First-principles data

HfPbGe2O8 [Cmmm] by r2SCAN → conduction-band effective mass 0.27 m_e